First-principles data

Formula & Symmetry & Method & Mean Se-site bond distance (CN = 3) [angstrom] \\
\hline
Hf2Te3SeCl4 & Cm & HSE06+D3 & 2.644 \\
HfZrTaSe6 & Cm & r²SCAN+D3(BJ) & 2.648 \\
PdV2Se6 & C2/m & r²SCAN+D3(BJ) & 2.487 \\
TiAsSe4 & P2/m & r²SCAN+D3(BJ) & 2.577 \\
CrPt3Se8 & C2/m & rev-vdW-DF2 & 2.529 \\
Rb2ScSbSe4 & P2/m & DFT (r2SCAN) & 2.827 \\
TiSnPtSe6 & Cm & r²SCAN+rVV10 & 2.604 \\
Cu2HgGeSeTe3 & Cm & DFT-PBEsol & 2.408 \\